With r2SCAN meta-GGA, we obtain for the Oᵢ–Ti_In pair in cubic In₂O₃ (charge +2, C1 symmetry, local vibrational mode: the only one found about its light atoms, mainly a stretch of O-O) (remark: further local modes may be missing) a proportion of the vibrational mode's kinetic energy localised on the oxygen of the defect of 0.50, a normalised kinetic energy distribution (KED) weight in the mode for a neighbouring O atom 1.34 Å away from the defect's O of 0.48 and a displacement angle θ relative to ⟨110⟩ (defect O) of 9 degrees.

With HSE06-D3(BJ)//r2SCAN+rVV10 with a ωB97M-V cluster correction, we obtain for the etch step (*O)SiF3 + HF(g) + HF(g) → *OH + HF(g) + SiF4(g) (HF breaking the last Si-O back bond, with a second HF as the proton's relay; once the site has reacted with 2 HF) on amorphous SiO2 with 1.4 free OH per nm² (at the Si that starts bonded to F at 1.56, F at 1.57, F at 1.58 and O at 1.59 Å, whose 1.59 Å bond breaks, 1.45 nm² cell) (remark: not checked against measurements; one patch of a glass that a learned potential made; one site of one small amorphous model; the surface is metastable, as it has a lower form) a ΔE_ads of the co-adsorbed reactant pair (negative if favorable) of -1.21 eV, a ΔE (separated reactants → separated products) of 0.01 eV, an energy of the adsorbed products relative to the separated reactants of -0.94 eV and a total desorption energy of the two gaseous products of 0.96 eV.

With PBEsol ΔSCF on r2SCAN+rVV10 geometries, we obtain for a surface Hf atom (bonded to 6 O, and to N of the adsorbate; 1.5 Å below the adsorbate-free surface's top heavy atom) beside the adsorbed product of the step O-H* + SiH2(NEt2)2 → O-SiH2(NEt2)* + HNEt2 on surface-hydroxylated m-HfO₂(1̄11) (2.3 OH_t and 2.3 OH_br per nm²) (θ = 0.76 nm⁻²) (remark: its lab check passed, but had no case like this; its calibration, in a metal, may not carry over; the product may have lower forms; less sure for a transition metal in a compound) a Hf 4f7/2 core ionization energy (relative to the vacuum level of the surface with no adsorbate, calibrated using one experimental peak) of 21.15 eV.

With r2SCAN+rVV10 with HSE06 band edges + a hydrogenic model with r2SCAN's band mass, we obtain for I on S's site in galena (PbS) in Fm-3m (remark: spin-orbit coupling matters here, and is left out; this method missed its lab check) an E(0/+) - E_VBM of 0.80 eV and an E_CBM - E(0/+) of 0.00 eV.

With r2SCAN on HSE06 geometries, we obtain for the Vac_Si–S_C pair in 4H-SiC (4H polytype, charge 0, spin 1, on the hexagonal site of C and the hexagonal site of Si, about Cs symmetry, nucleus: C with 3 Si at 1.83 Å, with the most spin, mean of 2 alike) (remark: in a test radical the isotropic part was over 25% off the all-electron value) a carbon-13 contact hyperfine coupling of 72.8 MHz and a dipolar part of the ¹³C hyperfine interaction, (A∥ − A_iso)/2 of 25.4 MHz.

With r2SCAN ΔSCF, we obtain for the Ge_Al–Ga_Al pair in α-Al₂O₃ (charge -1, atom: Ga with 6 O at 1.95 to 2.00 Å, part of the defect) (remark: such values missed their lab check, which had only other elements) a Ga 2p core-level shift with respect to Ga_Al in the 0 charge state of -0.71 eV, an initial-state component of the Ga 2p XPS chemical shift, referenced to gallium substituting for aluminum in the 0 charge state of -0.70 eV and a final-state component of the Ga 2p CLS (vs. Ga_Al with q = 0) of -0.01 eV.

Calculations on the step CH₃OH* → CH₂OH* + H* on DMBD-precovered Ru(0001) (1.3 DMBD/nm²) (1.59 nm² cell, dmbd: 2,3-dimethylbutadiene) with optB88-vdW//rev-vdW-DF2 (remark: not checked against measurements) yield a reaction energy E_rxn, non-interacting separate adsorbates of -0.06 eV.

Calculations on the aqueous cleavage of the Si-F bond of Si(OH)3-F by OH⁻ (1 further explicit water, etchant at 1 mol/L, associative path) with DLPNO-CCSD(T)/CBS//B3LYP-D4 plus ωB97M-V/SMD solvation (remark: this method missed its lab check; the change with temperature is unreliable; with so few waters the barrier may be far off) yield a base-10 logarithm of the per-bond Eyring rate in s⁻¹ at 80 °C and an etchant concentration of 1 mol L⁻¹ of 5.5.

Calculations on an O atom (bonded to 2 In and 2 Zn; 3.66 Å from the defect) at interstitial H (charge -1; as H on metal; nearest metals Zn at 1.7 Å, In at 2.1 Å, In at 2.2 Å, In at 3.0 Å and In at 3.0 Å) in amorphous InZnO_x (In/Zn = 2/1) with LAK on r2SCAN geometries (remark: such values missed their lab check; a learned potential made the glass; usually not the lowest form at this charge) yield a C_Q(¹⁷O) of -2.37 MHz.

With RPBE, we obtain for substitutional Co on the Al site of the Σ9(221)[11̄0] symmetric tilt grain boundary in CsCl-type RuAl (1.25 at/nm² of solute) (remark: not checked against measurements) a segregation energy relative to the equivalent site in bulk RuAl (negative if bound), most stable site of -0.44 eV.

Calculations on a Zn atom (neighbours O at 1.92, 2.00 and 2.01 Å; H at 1.56 Å; nearest metal In at 2.89 Å; 1.56 Å from the defect) at interstitial H (charge -1; as H on metal; nearest metals Zn at 1.6 Å, In at 2.0 Å, Zn at 2.4 Å, Zn at 2.6 Å and Zn at 3.2 Å) in a-In–Ga–Zn–O with cation ratio In:Ga:Zn = 5:1:6 with HSE06 ΔSCF on r2SCAN geometries (remark: not checked against measurements; a learned potential made the glass; usually not the lowest form at this charge; includes a lasting rearrangement of the glass; without the cell's charged background, about 0.2 eV higher per unit of positive charge) yield a Zn 2p BE shift vs. mean Zn BE of the defect-free film of 0.29 eV.

With r2SCAN ΔSCF on r2SCAN+rVV10 geometries, we obtain for a surface Ga atom (bonded to 5 O and F; 2.9 Å below the adsorbate-free surface's top heavy atom) beside reacted SiMe3Cl (split into C3H9Si (on F) and Cl (on Ga)) on fluorinated β-Ga₂O₃(010) (terminal F 2.9 nm⁻², bridging F 8.7 nm⁻²) (θ = 0.73 nm⁻²) (remark: its lab check passed, but had no case like this; the surface is metastable, as it has a lower form; other products may be lower) a gallium 2p3/2 core-electron binding energy shift (ΔCEBE) from the same level in the substrate of 0.01 eV, a Ga 2p3/2 initial-state shift vs. the substrate line of -0.15 eV and a final-state component of the Ga 2p3/2 CLS (referenced to the substrate line) of 0.16 eV.

With PW6B95-D3(BJ)//ωB97X-D3(BJ), we obtain for the gas-phase formation of Mo(OOH)F₄ and HF from MoF₅ and H₂O₂ by protonolysis (remark: the same calculation in ωB97M-V missed its lab check on transition metals' reaction enthalpies) a heat of reaction ΔH at 298 K of -16.2 kJ/mol.

With r2SCAN on r2SCAN+rVV10 geometries, we obtain for a C atom (in C5H3F6O2; bonded to 2 C and O) of reacted hexafluoroacetylacetone (enol) (turned into C5H3F6O2 (with H from the slab, on Si)) on (110) face of silicon whose topmost atoms each carry a single hydrogen atom (θ = 0.80 nm⁻²) (remark: other products may be lower) a Bader atomic charge q(C) in the electronic ground state of 0.49 e.

With r2SCAN+rVV10, we obtain for polar o-phase ZrO₂ (Pca2_1) doped with Sr on 3.12% of cation sites, with 1.56% of the O sites vacant for charge compensation and a further 3.12% vacant uncompensated (zero pressure, one Zr₃₁SrO₆₁ SQS) an effective coordination of Sr atoms of 6.2, a mean bond distance of Sr to its bonded neighbours of 2.443 Å, an effective coordination of Zr atoms of 6.4, a mean bond distance of Zr to its bonded neighbours of 2.140 Å, an effective coordination of O atoms of 3.3 and a mean bond distance of O to its bonded neighbours of 2.142 Å.

Calculations on Asᵢ in GaAl₃P₄ (gallium aluminum phosphide) in P4̄3m, no. 215 (ordered phase of the alloy) with DD-RSH-CAM (remark: a lower state may be missing; a further charge may be stable; this method missed its lab check) yield a lowest stable defect charge state of -1 e.